Computed values

protonolysis reaction NiHCl(g) + H2(g) → NiH2(g) + HCl(g) / ωB97X-D3(BJ) (remark: a ground state's spin is unsure) / 298 K reaction entropy at 1 bar 12.0 J/(mol K) / ΔZPVE from reactants to products 1.0 kJ mol⁻¹
gas-phase conversion of ZrF4 to Zr(SiCl3)F3 via silylation by Si2Cl6 with release of SiCl3F / ωB97X-D3(BJ) (remark: an atom bridges the metal and another atom in the product) / 298 K reaction entropy at 1 bar 26.7 J/(mol K) / ΔZPVE from reactants to products 0.8 kJ mol⁻¹
the gas-phase ligand exchange Mo(N(CH3)2)4 + Al(CH3)3 → Mo(N(CH3)2)3(CH3) + Al(N(CH3)2)(CH3)2 / ωB97X-D3(BJ) (remark: a ground state's spin is unsure) / 298 K reaction entropy at 1 bar 12.3 J/(mol K) / ΔZPVE from reactants to products 3.2 kJ mol⁻¹
gas-phase protolysis Ru(Me-amd)2(CO)2 + HN(CH3)2 → Ru(N(CH3)2)(Me-amd)(CO)2 + HMe-amd, HMe-amd: N,N'-dimethylacetamidine, Me-amd: N,N'-dimethylacetamidinate / ωB97X-D3(BJ) (ωB97X-V for some structures) / 298 K reaction entropy at 1 bar 18.1 J/(mol K) / ΔZPVE from reactants to products 0.2 kJ mol⁻¹
gas-phase formation of IrHCl2 and SiHCl3 from IrCl3 and SiH2Cl2 via ligand exchange / ωB97X-D3(BJ) / 298 K reaction entropy at 1 bar -5.8 J/(mol K) / ΔZPVE from reactants to products -1.9 kJ mol⁻¹
the gas-phase abstraction Pt(CH3)2(cod) + Br → Pt(cyclo[CH2CH2CHCHCH2CHCHCH])(CH3)2 + HBr, cod: 1,5-cyclooctadiene / ωB97X-D3(BJ) / 298 K reaction entropy at 1 bar 39.5 J/(mol K) / ΔZPVE from reactants to products -21.1 kJ mol⁻¹
ZrF4 + HN(CH3)2 → Zr(N(CH3)2)F3 + HF (protonolysis, gas phase) / ωB97X-D3(BJ) / 298 K reaction entropy at 1 bar -2.6 J/(mol K) / ΔZPVE from reactants to products -9.8 kJ mol⁻¹
the gas-phase abstraction Nb(CH3O)5 + CH3 → Nb(CH3O)4(HCHO) + CH4 / ωB97X-D3(BJ) / 298 K reaction entropy at 1 bar 0.4 J/(mol K) / ΔZPVE from reactants to products 1.0 kJ mol⁻¹
gas-phase reaction Si(CH3)3(OCH3) + SiH3NHSiH3 → Si(CH3)3(N(SiH3)2) + CH3OH, second reactant: a molecular model of an imide bridge; surface modeled: silicon nitride / ωB97X-D3(BJ) / 298 K reaction entropy at 1 bar -20.6 J/(mol K)
the gas-phase abstraction In(CH3)3 + Br → In(CH2)(CH3)2 + HBr / ωB97X-D3(BJ) / 298 K reaction entropy at 1 bar 29.2 J/(mol K) / ΔZPVE from reactants to products -17.3 kJ mol⁻¹
gas-phase reaction Cu(iPr-amd) + CH3 → Cu(CH3CH(CH3)NC(CH2)NCH(CH3)CH3) + CH4, iPr-amd: N,N'-diisopropylacetamidinate / ωB97X-D3(BJ) / 298 K reaction entropy at 1 bar -8.7 J/(mol K)
gas-phase protolysis TaH3Cp2 + HI → TaH2Cp2I + H2 / ωB97X-D3(BJ) / 298 K reaction entropy at 1 bar -33.4 J/(mol K) / ΔZPVE from reactants to products -1.6 kJ mol⁻¹
gas-phase ligand exchange NbCp(CO)4 + Al(CH3)3 → Nb(CH3)(CO)4 + Al(CH3)2Cp / ωB97X-D3(BJ) / 298 K reaction entropy at 1 bar 22.2 J/(mol K) / ΔZPVE from reactants to products -6.4 kJ mol⁻¹
gas-phase conversion of ReCl5 to Re(SiHCl2)Cl4 via silylation by SiH2Cl2 with release of HCl / ωB97X-D3(BJ) (remark: an atom bridges the metal and another atom in the product) / 298 K reaction entropy at 1 bar -7.1 J/(mol K) / ΔZPVE from reactants to products -5.4 kJ mol⁻¹